Q: What does HSE06 give for Ag4Zn3 (space group P6/mmm)?
A: The incompressibility is 83 GPa.

Q: What does r2SCAN+SOC give for the (001) surface of Ti2Pt3 (space group Cmcm) (9.2 Å film)?
A: The mean density of states in a window of roughly ±0.2 eV centred on E_F is 0.635 states/eV per atom.

Q: What does PBEsol+DMFT give for trigonal CoPt (space group P-3m1)?
A: The largest local d moment surviving at long times in the paramagnet is 1.223 μ_B, the largest instantaneous d-shell magnetic moment is 1.771 μ_B and the ratio of the quasiparticle effective mass to the band mass is 2.638.

Task: estimate the LDA result for the (111) surface of Ni6In2N (space group Fm-3m) (8.7 Å film).
Answer: mean density of states in a window of roughly ±0.2 eV centred on E_F 0.762 states/eV per atom

Q: What does r2SCAN give for a neutral antimony-on-gallium antisite defect (Sb_Ga) in trigonal Pb3Ga3Ge2SbO14 (space group P321) (46-atom cell, chemical potentials of the pure elements)?
A: The defect formation enthalpy ΔH_f is 3.09 eV.

Task: estimate the r2SCAN result for a vanadium atom occupying a tin lattice site in tetragonal ZnSnSb2 (space group I-42d) (1/8 substitution).
Answer: ⟨d⟩ from the doped site to its 4 NNs 2.686 Å and atomic volume change ΔΩ/Ω_0 -1.299 %

Task: estimate the r2SCAN+rVV10 result for MgCu2O3 (space group Pmmn).
Answer: mean density of states in a window of roughly ±0.4 eV centred on E_F 0.345 states/eV per atom

Task: estimate the HSE06 result for an orthorhombic Ag2CdSiS2Se2(110) slab (space group Fmm2) (slab thickness = 14.1 Å).
Answer: ionization potential 6.39 eV

Q: What does r2SCAN give for a neutral nitrogen vacancy defect (Vac_N) (site 3 of 3) in monoclinic Hf4Zr2CN5 (space group C2/m) (36-atom supercell)?
A: The mean density of states in a window of roughly ±0.4 eV centred on E_F is 0.286 states/eV per atom.

Task: estimate the PBEsol result for the (11-20) surface of Cd3ZnSTe3 (space group R3m) (8.8 Å film).
Answer: ionization potential 5.41 eV

Q: What does HSE06 give for the (100) surface of Cs2TeCl4Br2 (space group I4/mmm) (11.3 Å film)?
A: The theoretical minimum direct band gap is 3.343 eV.

Task: estimate the PET-MAD-S 1.6 (machine-learned potential) result for a barium atom occupying a calcium lattice site (Ba_Ca) in orthorhombic CaMgNi2In4 (space group Amm2) (1/4 substitution).
Answer: substitution energy 0.74 eV

Q: What does MS1 give for the (111) surface of Ir3Rh (space group Pm-3m) (13.2 Å film)?
A: The vacuum work function is 5.48 eV.

Q: What does PBEsol give for a tetragonal YFe4Si2(100) slab (space group P42/mnm) (slab thickness = 7.0 Å)?
A: The surface formation energy is 2.44 J m⁻².

Task: estimate the SOGGA result for trigonal Au2Cu2Sn3Bi (space group P3m1).
Answer: mean density of states in a window of roughly ±0.4 eV centred on E_F 0.416 states/eV per atom

Q: What does r2SCAN give for orthorhombic VCu5Al2 (space group Pmmm)?
A: The mean density of states in a window of roughly ±0.4 eV centred on E_F is 0.284 states/eV per atom and the largest atomic spin magnetic moment is 1.982 μ_B.

Task: estimate the HSE06 result for a neutral selenium-on-mercury antisite defect (Se_Hg) (next to 4 S) in monoclinic ordered Hg0.5Zn0.5S0.75Se0.25 (space group Cm) (32-atom cell, chemical potentials of the pure elements).
Answer: defect formation enthalpy ΔH_f 2.26 eV

Q: What does TM give for triclinic YSc2Hf3C5N (space group P1) (remark: doubtful: it includes the strain energy of another functional's geometry)?
A: The enthalpy of mixing ΔH_mix from the C2/m end members YSc2Hf3N6 and YSc2Hf3C6 is -35.90 meV atom⁻¹.

Task: estimate the PBEsol result for an orthorhombic Sc6Rh5Ge(001) slab (space group Immm) (slab thickness = 6.8 Å).
Answer: vacuum work function 3.97 eV

Task: estimate the r2SCAN result for a rhombohedral BaSr2Cu(11-20) slab (space group R-3m) (slab thickness = 6.5 Å).
Answer: mean density of states in a window of roughly ±0.2 eV centred on E_F 1.410 states/eV per atom

Task: estimate the HSE06 result for a monoclinic Li2Ba2ZrS5(010) slab (space group C2/m) (slab thickness = 8.0 Å).
Answer: theoretical minimum direct band gap 3.075 eV

Task: estimate the r2SCAN+SOC result for a lead atom occupying a magnesium lattice site (Pb_Mg) in cubic Sr2MgAg (space group Fm-3m) (1/8 substitution).
Answer: mean density of states in a window of roughly ±0.4 eV centred on E_F 0.751 states/eV per atom

Task: estimate the HISS result for a mercury atom occupying an indium lattice site (Hg_In) (site 3 of 3) in tetragonal Au4In5Sn3 (space group I-42m) (10% Hg doping).
Answer: mean density of states in a window of roughly ±0.4 eV centred on E_F 0.268 states/eV per atom

Task: estimate the r2SCAN result for a neutral boron vacancy defect (Vac_B) (site 1 of 3) in tetragonal BaYB12 (space group P4/mmm) (28-atom supercell).
Answer: mean density of states in a window of roughly ±0.4 eV centred on E_F 0.174 states/eV per atom

Task: estimate the r2SCAN result for a sheet of HfZrSeTe3 (space group Cm) (1 layer).
Answer: vacuum work function 4.87 eV

Q: What does vdW-DF-cx give for a sulfur atom occupying a phosphorus lattice site (S_P) in trigonal ordered Ga0.75Al0.25P0.25As0.75 (space group P3m1) (1/4 substitution)?
A: The theoretical energy separation between the highest filled and lowest empty states is 0.000 eV.

Q: What does HSE06 give for orthorhombic ZrTi2MoZn2 (space group Cmmm)?
A: The average volume per atom is 16.7 Å³ per atom.

Task: estimate the r2SCAN result for an aluminum atom occupying a gallium lattice site (Al_Ga) in tetragonal Ni2GaO4 (space group I41/amd) (1/4 substitution).
Answer: substitution energy -2.66 eV

Task: estimate the HSE06 result for rhombohedral Ti2Fe3As2 (space group R3m).
Answer: theoretical widest gap in the density of states around E_F 1.726 eV and theoretical energy separation between the highest filled and lowest empty states 1.726 eV

Q: What does r2SCAN give for a neutral In-on-As antisite (site 1 of 4) in In3Ga3P2As4 (space group P1) (24-atom cell, from the pure elements) (remark: doubtful)?
A: The defect formation enthalpy ΔH_f is 2.02 eV.

Task: estimate the N12-SX result for the (100) surface of CdNiF4 (space group Cmmm) (10.4 Å film).
Answer: ionization potential 9.07 eV

Q: What does HSE06 give for a monoclinic LiLa2SbO6(010) slab (space group P21/c) (slab thickness = 11.5 Å)?
A: The electron affinity is 2.60 eV.